Crystal; Space group; Method; E_form [eV atom⁻¹]
wolframite-type InNbO₄; -; optB86b-vdW; -2.41
Cs₂ZnGe₃Se₈; P2₁2₁2₁; revTPSS; -0.69